Q: What does HSE06 give for InAg<sub>6</sub>Al intermetallic (P4/mmm)?
A: The electronic density of states near the Fermi level (within about 0.2 eV) is 0.247 states/eV per atom.

Q: What does PBEsol on HSE06 bands + SOC give for indium aluminum phosphide (InAl<sub>2</sub>P<sub>3</sub>) (P3m1)?
A: The electron mobility averaged over all directions at 300 K is 323.6 cm² V⁻¹ s⁻¹, the basal-plane electron mobility at 300 K is 332.5 cm² V⁻¹ s⁻¹, the electron mobility along the c axis at 300 K is 305.8 cm² V⁻¹ s⁻¹, the average in-plane electron mobility at 300 K (strain plane) is 332.5 cm² V⁻¹ s⁻¹, the out-of-plane component of the electron mobility μ<sub>n</sub> under in-plane strain (300 K) is 305.8 cm² V⁻¹ s⁻¹ and the μ<sub>p</sub> at 300 K (isotropic average) is 108.7 cm² V⁻¹ s⁻¹.

Q: What does PBEsol give for Ag<sub>2</sub>Cd<sub>2</sub>I<sub>3</sub>Cl<sub>3</sub> (Cm)?
A: The conduction-band effective mass is 0.26 m_0.

Task: estimate the r²SCAN result for NiCuIn<sub>4</sub> intermetallic (P4/mmm) (at p = 1.5 GPa) (remark: without LO-TO splitting).
Answer: highest Γ-point phonon frequency 200 cm^-1

Q: What does PET-OMat-S (machine-learned potential) give for Y<sub>2</sub>ZrAl<sub>6</sub> intermetallic (P6/mmm) (remark: without LO-TO splitting)?
A: The highest Γ-point phonon frequency is 405 cm^-1.

Q: What does HSE06 give for zirconium titanium molybdenum nitride (Zr<sub>2</sub>TiMoN<sub>4</sub>) (I4/mmm)?
A: The electronic density of states near the Fermi level (within about 0.2 eV) is 0.512 states/eV per atom.

Q: What does HSE06 give for Pt3Rh (P-6m2) (on the lattice of Pt3Au)?
A: The magnetic moment is 0.78 μ_B/atom.

Task: estimate the PBEsol result for calcium ferrite-type strontium indate (under biaxial strain of +1.6% in the (001) plane, other dimensions fixed).
Answer: calculated direct band gap 1.813 eV
Experimentally, unstrained SrIn2O4 (tunnel structure, Pnma) has a band gap of 3.6 eV.

Q: What does HSE12 give for magnesium vanadium oxide (Mg<sub>2</sub>VO<sub>4</sub>) (C2/m)?
A: The average volume per atom is 11.2 A^3/atom.

Q: What does rVV10 give for CdGe2O2Br2 (C2/m)?
A: The average volume per atom is 21.2 A^3/atom.

Task: estimate the PET-OMat-S (machine-learned potential) result for manganese aluminum gallium nitride (Mn<sub>6</sub>AlGaN<sub>2</sub>) (Fm-3m).
Answer: speed of sound (longitudinal, polycrystalline) 6.320 km/s, aggregate shear-wave velocity V<sub>S</sub> 3.378 km/s and elastic Debye temperature θ<sub>D</sub> 508.6 K

Task: estimate the Stillinger-Weber (force field) result for HgZn5Te6 (C222).
Answer: lowest zone-center optical phonon frequency (negative if imaginary) 56.27 cm^-1